crystal & symmetry & theory & m$_h$* along c [m_e] \\
\hline
BaUP2S8 & P42/mbc & r2SCAN+rVV10 & 4.7 \\